First-principles data

formula	system	functional	remark	result
clean C54-TiSi2(001)	surface Ti atom (bonded to 8 Si, and to N of the adsorbate; 0.1 Å below the adsorbate-free surface's top heavy atom) beside intact adsorbed NH, coverage 0.64 × 10¹⁴ cm⁻²	r2SCAN on r2SCAN+rVV10 geometries	the thin slab distorts; the surface is metastable, as it has a lower form	Bader atomic charge q(Ti) in the electronic ground state 1.22 e; atoms-in-molecules (AIM) charge on Ti with the core vacancy present and its charge counted 0.82 e
bare TiN(100) surface	surface Ti atom (bonded to H and 5 N; 0.1 Å above the adsorbate-free surface's top heavy atom) beside the adsorbed product of the step N2H4 → NHNH2* + H* (N2H4 dissociates at a bond to H), coverage 0.86 × 10¹⁴ cm⁻²	r2SCAN on r2SCAN+rVV10 geometries	the program warned about the relaxation's electronic state; the product may have lower forms	Bader atomic charge q(Ti) in the electronic ground state 1.89 e; atoms-in-molecules (AIM) charge on Ti with the core vacancy present and its charge counted 1.50 e
chlorinated rutile TiO2(110), with 2.6 terminal Cl and 2.6 bridging Cl per nm²	surface Ti atom (bonded to 5 O, and to F of the adsorbate; 2.4 Å below the adsorbate-free surface's top heavy atom) beside reacted F2 (split into 2 × F (on Ti)), coverage 0.87 × 10¹⁴ cm⁻²	r2SCAN on r2SCAN+rVV10 geometries	other products may be lower	Bader atomic charge q(Ti) in the electronic ground state 2.32 e; atoms-in-molecules (AIM) charge on Ti with the core vacancy present and its charge counted 2.12 e
monoclinic HfO2(010) slab contacted on both sides by TiN(001)	Ti atom (bonded to 5 N at 1.97 to 2.12 Å and 1 F at 2.37 Å; bonded to the added F; 2.2 Å into the electrode from the electrode's outer plane) at interstitial F (2.3 Å into the electrode from the electrode's outer plane) in a stack	DFT-r2SCAN	one small model of the interface; the stack has a lower, rebuilt form; includes a wider rearrangement of the stack; atoms move off their sites	net atomic charge of Ti from Bader analysis of the ground state 1.78 e